Simulation summary

Compound & Space group & System & Method & Remark & Result \\
\hline
UCoSrBaO₆ & P4₂/n & - & r2SCAN+U & - & crystallographic density D_x 7.16 g/cc; decomposition energy ΔE_d (compound minus competing phases) 17 meV/atom \\
MoCuCsTe₄ & I4̄ & - & r2SCAN+rVV10 & - & ΔH_f -0.4 eV/atom \\
Be₈RuGe₇P₁₆ & P4̄ & - & r2SCANh & - & net magnetic moment μ 0.0 μ_B/atom \\
Ba2NdFeO6 & Fm-3m & (331) surface & r2SCAN+U & - & specific surface energy 1.0 J/m^2 \\
Hf₂ULi₆N₆ & P3̄1m & - & r²SCAN & - & net magnetic moment μ 0.0 μ_B/atom \\
YCsSeS & P2₁/m & - & r²SCAN & - & ΔH_f -2.1 eV/atom \\
Au₆Hf₁₁N₆ & Pmmn & - & r2SCAN, at 300 K with vibrations & - & phonon-corrected volume V at 300 K from the r2SCAN meta-GGA 15.40 Å³ per atom \\
W₆B₄N₁₃ & P6̄ & - & r²SCAN & - & crystallographic density D_x 8.93 g/cc; decomposition energy ΔE_d (compound minus competing phases) 242 meV/atom; cohesive energy per atom 6.47 eV/atom; density of states at the Fermi level 0.22 per eV per atom \\
La₂TlO₂ & I4/mmm & - & r²SCAN & - & ΔH_f -2.7 eV/atom \\
SnNi₂Co₁₅ & P4/nmm & - & r²SCAN & the magnetic order is undecided & net magnetic moment μ 1.5 μ_B/atom \\
Ir₇Co₃ & C2/m & - & r²SCAN & - & crystallographic density D_x 18.92 g/cc; decomposition energy ΔE_d (compound minus competing phases) 41 meV/atom; cohesive energy per atom 6.36 eV/atom; density of states at the Fermi level 1.01 per eV per atom \\
RhNaS₂ & R3̄m & - & r²SCAN & - & bulk modulus B_0 74 GPa \\